- trigonal MnScKCl6 (space group #149): HSE06 hybrid DFT (remark: without LO-TO splitting) highest optical phonon frequency at Γ 315 cm-1